Crystal	Symmetry	Theory	Longitudinal speed of sound in a polycrystal [km/s]	Transverse speed of sound in a polycrystal [km/s]	Elastic Debye temperature [K]
AlIn$_{5}$P$_{3}$As$_{3}$	Pm	PET-OMAD-S (machine-learned potential)	4.506	2.427	272.8
Fe2RhCo	P4/mmm	DFT-PBEsol	6.069	3.125	453.8